DFT results

With HISS, we obtain for Ca5(BO3)3F (No. 8) (r²SCAN-relaxed geometry) a calculated least direct gap of 6.95 eV. Calculations on alpha-sodium metathioantimonite with r2SCAN+rVV10 yield a cohesive energy of 3.33 eV per atom.